First-principles data

At the DFT-PBE level, Br-site S (S_Br) in cubic antiperovskite Na3OBr (1 in 8) shows a net spin magnetisation per cell of 0.998 μ_B and a largest local magnetic moment (spin contribution) of 0.115 μ_B.